According to PBEsol, barium titanium manganese oxide (Ba2TiMnO6) [P4/mmm, tetragonal] (remark: not the ground state) has a magnetic moment of 0.30 μB/atom. According to PBE, intermetallic FeMn3Zn4 [P4/mmm, tetragonal] (biaxially strained by +3% in the (001) plane) has a magnetic moment of 1.34 μB/atom.